Computed values

compound, system, theory, remark, "infrared intensity (per cell, field normal to the surface) [km/mol]"
α-cristobalite SiO₂(101) surface with 4.9 single silanol groups per nm², "band of the antisymmetric deformation of CH3 bonded to Ga (4 modes per cell) at the reacting site after the step O-SiMe3* + GaMe3 → O-GaMe2* + SiMe4 (earlier: SiMe3(NMe2) binds at O-H and loses NMe2 as HNMe2), 1.6 nm² cell", r²SCAN+rVV10, not checked against measurements; the product may have lower forms, 3.8